DFT results

amorphous InGaZnO4, O atom (bonded to 2 Ga and 2 Zn; 3.13 Å from the defect) at interstitial H (charge +1; as a hydroxyl; nearest metals In at 2.5 Å, Ga at 2.5 Å, Zn at 2.5 Å, In at 2.5 Å and In at 3.0 Å) / LAK on r2SCAN geometries (remark: such values missed their lab check; a learned potential made the glass) / electric quadrupole coupling constant C_Q of the O-17 nucleus 1.96 MHz